Calculations on triclinic CaCdVO3Te (P1) with DFT (r2SCAN) (remark: the magnetic order is undecided) yield a maximum local magnetic moment of 0.74 Bohr magnetons, a saturation magnetisation μ_0M_s of 0.08 T and an E(lowest non-FM order) − E(FM) of 0.0 meV per magnetic atom.
Calculations on RuRe2O6 (P321) with DFT (r2SCAN) yield a mean atomic volume of 10.4 Å³/atom.
Calculations on hexagonal Zn2AuInO4 (P63/mmc) with DFT (r2SCAN) yield a heat of formation of -1.41 eV atom⁻¹.
With r2SCAN+rVV10, we obtain for orthorhombic AlSn2Bi (Pmm2) a ρ of 7.40 g/cm3, a formation energy with respect to competing phases of 188 meV per atom, a cohesive energy of the solid of 3.12 eV atom⁻¹ and a density of states at the Fermi energy of 0.41 per eV per atom.